N2H4 on Mo(321) with 1.2 preadsorbed C6H6 per nm², slab cell with a surface area of 1.67 nm²; rev-vdW-DF2; d(N_ads–Mo_surf), shortest: 2.28 Å; maximum N-H bond length within the adsorbate: 1.04 Å; N-N bond length of the adsorbed species: 1.47 Å